U(P2S6)2 (I41/a) was studied in r2SCAN+rVV10, where its average Bader charge of U equals 2.17 e, its average Bader charge of P equals 1.61 e and its average Bader charge of S equals -0.72 e.

Within r²SCAN, CuNi3Sr2Ge4 (P-4m2) is found to have an average Bader charge of Sr of 1.36 e, an average Bader charge of Ni of -0.39 e, an average Bader charge of Cu of -0.17 e and an average Bader charge of Ge of -0.34 e.

Within r²SCAN, IrGaCaO6 (P-31c) is found to have an average Bader charge of Ca of 1.67 e, an average Bader charge of Ga of 2.01 e, an average Bader charge of Ir of 2.43 e and an average Bader charge of O of -1.02 e.

Within r²SCAN, CaOHF (Pmn2_1) is found to have an average Bader charge of Ca of 1.65 e, an average Bader charge of O of -1.37 e, an average Bader charge of H of 0.58 e and an average Bader charge of F of -0.85 e.

Within r²SCAN, SrO2 (P4_2/mnm) is found to have an average Bader charge of Sr of 1.64 e and an average Bader charge of O of -0.82 e.

Within r2SCAN+U+rVV10, Fe2LiCsCl8 (C2/m) is found to have an average Bader charge of Cs of 0.90 e, an average Bader charge of Li of 0.92 e, an average Bader charge of Fe of 1.62 e and an average Bader charge of Cl of -0.63 e.

Within r2SCAN+U, CuCa2Po4O10Cl2 (P-1) is found to have an average Bader charge of Ca of 1.65 e, an average Bader charge of Cu of 1.18 e, an average Bader charge of Po of 2.29 e, an average Bader charge of Cl of -0.76 e and an average Bader charge of O of -1.21 e.

Within r²SCAN, RuSrN3 (P2/m) is found to have an average Bader charge of Sr of 1.52 e, an average Bader charge of Ru of 0.85 e and an average Bader charge of N of -0.79 e.

Within r²SCAN, MnPd4PtAs (P4/mmm) is found to have an average Bader charge of Mn of 1.04 e, an average Bader charge of Pd of -0.15 e, an average Bader charge of Pt of -0.64 e and an average Bader charge of As of 0.20 e.

Within r2SCAN+U, Ti8NaO13 (P1) is found to have an average Bader charge of Na of 0.91 e, an average Bader charge of Ti of 2.07 e and an average Bader charge of O of -1.34 e.

Within r²SCAN, IrMgSr2O6 (Fm-3m) is found to have an average Bader charge of Sr of 1.64 e, an average Bader charge of Mg of 1.77 e, an average Bader charge of Ir of 2.29 e and an average Bader charge of O of -1.22 e.

Within r²SCAN, GaPt4MgSc2 (R-3m) is found to have an average Bader charge of Sc of 1.69 e, an average Bader charge of Mg of 1.62 e, an average Bader charge of Pt of -1.40 e and an average Bader charge of Ga of 0.62 e.